At the LDA on r2SCAN+rVV10 geometries level, the 6-cation-layer α-Al$_2$O$_3$(11$\bar{2}$0) slab (corundum, R$\bar{3}$c) in vacuum (planes indexed using lattice constants 4.8, 4.8, 13.0 Å, after adsorption of 5 H$_2$O on each face of the 36 Å² cell) (remark: not checked against measurements) shows an energy with respect to the bulk α phase (corundum, R$\bar{3}$c) and gas-phase H$_2$O at 0 K of -285.6 meV per cation.